Calculated properties

Langmuir–Hinshelwood step cyclo[C(C(CH)(CH$_{2}$))CCHC(CH$_{2}$)CHCH](a) + O(a) → cyclo[C(C(C)(CH$_{2}$))CCHC(CH$_{2}$)CHCH](a) + OH(a) over Ru(10$\bar{1}$5) by RPBE//rev-vdW-DF2 → E$_{TS}$ − E$_{IS}$, with the reactants adsorbed separately as the initial state 1.71 eV
O vacancy decorated with 2 H atoms close to the a-Al$_{2}$O$_{3}$/bixbyite-In$_{2}$O$_{3}$(001) interface, 7.3 Å into the bixbyite In2O3 from interface 1 by HSE06 (remark: one site in one model; the passivant doesn't stay bonded at the defect) → total spin moment in charge state +3 1 Bohr magnetons, largest local magnetic moment by Hirshfeld analysis, on In, charge state +3 0.10 Bohr magnetons
W substituting for Se beside an empty Se site in the other Se sublayer of an unsupported 2H-WSe$_{2}$ monolayer by r2SCAN+rVV10 (remark: such values missed their lab check) → (0/-1) acceptor level above the valence band 1.46 eV, (0/-1) acceptor level below the conduction band 0.24 eV, (0/-1) charge transition level relative to the vacuum level -3.88 eV
solid W(C8H10NO)2O2 (C8H10NO has SMILES CC(C)([O-])c1ccccn1), molecular crystal, space group Pbca, 8 formula units per primitive cell by rev-vdW-DF2 → dens. 1.853 g/cm^3, shortest unit-cell edge 14.387 Å, intermediate unit cell dimension 14.604 Å, largest lattice constant 16.658 Å